[r2SCAN+rVV10//rev-vdW-DF2] the reaction Ru(Me-amd)2(CO)2* → Ru(Me-amd)(CO)2* + Me-amd* on Ru(0001) precovered with 5.0 H per nm², 1.59 nm² cell, Me-amd: N,N'-dimethylacetamidinate (remark: the same calculation in rev-vdW-DF2 missed its lab check on clean surfaces' barriers; the search may have missed a lower arrangement of the layer; DFT didn't follow the whole path): forward barrier Ea,fwd, referenced to the adsorbed reactant = 0.24 eV, saddle-point energy with respect to the gaseous reactant = -4.04 eV
[optB88-vdW//rev-vdW-DF2] SiH4(ads) → SiH3(ads) + H(ads) on Mo(110) at a Br precoverage of 3.6 nm⁻², surface cell area 1.12 nm² (remark: the same calculation in rev-vdW-DF2 missed its lab check on clean surfaces' barriers; an adsorbed state may be short-lived; it may split as it lands): forward barrier Ea,fwd, referenced to the adsorbed reactant = 0.05 eV